Calculated properties

Within rev-vdW-DF2, atomic Br on Br-precovered Mo(110) (6.2 Br/nm²) (1.12 nm² of surface per periodic cell) is found to have a shortest adsorbate-to-substrate Br–Mo bond distance of 2.60 Å.